{"formula": "RaSr3S4", "sg": "Cmmm", "case": "In substituting for Sr (site 1 of 2), 1 in 12", "xc": "hybrid DFT (HSE06)", "calculated widest band gap in the vicinity of the Fermi level [eV]": 2.157, "calculated energy gap between occupied and unoccupied states [eV]": 0.000}